DFT-LDA run on BaAuRhP2 (space group I-4m2) finished: computed band gap = 0.0 eV
HSE06+D3(BJ) run on C5H4Br2OS2 (space group C2/c), at p = 3 GPa finished: computed band gap = 3.3 eV
rSCAN run on Ag2CdGeSe3Te (space group Cm), +1% uniaxial strain along [100] (remark: doubtful: the gap is so narrow that the bands may be crossed or inverted) finished: computed band gap = 0.1 eV
GGA-PBEsol run on Ti3ZrO (space group Pm-3m) finished: computed band gap = 0.0 eV
DD-RSH-CAM run on C5H7N3O3 (space group P21/c), at p = 6 GPa finished: computed band gap = 4.2 eV
PBEsol+D3 run on lithium ozonide (space group Imm2), [010], [100] shear strain component = +3.6% finished: computed band gap = 0.0 eV
HSE06+D3 run on C6H12Cl2HgN4S3 (space group P-1) finished: computed band gap = 3.4 eV
HSE run on Be2Hf (space group P6/mmm), ε_[11-20] = +0.75%, uniaxial finished: computed band gap = 0.0 eV